Computed values

Q: What does r2SCAN give for cubic Zr₈N₇ in Fm3̄m?
A: The mean atomic volume is 13 Å3/atom.